Calculated properties

When interstitial H near the interface of SiO2 on relaxed Si0.25Ge0.75(001) (1.0 Å into the amorphous SiO2 from interface 2, bonded to 1 Ge + 1 Si at charge +1, bonded to 1 Si at charge -1) is calculated with HSE06 (remark: one site in one model; a metastable level; its depth differs with its charge; this method missed its lab check; includes rebonding), the vertical level above valence band of Si0.25Ge0.75 (charge 0 to -1) is 0.88 eV, the relaxation energy after the vertical transition (charge 0 to -1) is 0.46 eV and the mass-weighted displacement ΔQ between the charge states (0/-1) is 13.1 amu^½ Å.